{"compound": "an O vacancy near the interface of amorphous HfO2 on amorphous In3GaZn2O8", "system": "3.4 Å into the amorphous HfO2 from interface 1, at a site bonded to 3 Hf", "method": "TASK", "remark": "one site in one model; one charge is only metastable; not converged with the cell's size; the same calculation in HSE06 missed its lab check", "+1/0 CTL referenced to the VBM of amorphous In3GaZn2O8 [eV]": 2.73}
{"compound": "Al replacing In, plus added H, near the interface of an amorphous Al2O3 layer on amorphous In3GaZn2O8", "system": "distance from interface 1 into the amorphous Al2O3: 0.1 Å", "method": "HSE06 hybrid DFT", "remark": "one site in one model; the glass itself may hold the carrier; includes a wider rearrangement of the stack; its depth differs with its charge; this method missed its lab check", "+3/+1 CTL referenced to the VBM of amorphous In3GaZn2O8 [eV]": 0.81}